First-principles data

r2SCAN meta-GGA run on diamond cubic Si, Be substitutional (Be_{Si}), lowest formation energy configuration for each q finished: relaxation volume for q = -2, EF at the VBM = -7.4 Å^3, ΔV_rel (q = -2, EF = EC) = -1.8 Å^3, dE_f/dε_∥ ((001) biaxial strain, tension positive, charge state -2, EF = E_VBM) = 57 meV/%, strain coefficient of the formation energy for uniaxial stress along [110], tension positive, charge state q = -2, EF = VBM = 27 meV/%
r2SCAN meta-GGA run on CoSi (P213), Ta on Si's site finished: relaxation volume in a 216-site supercell = 8.6 Å^3, nearest defect atom–Co distance = 2.43 Å, QTAIM charge of the Ta defect atom = 1.32 e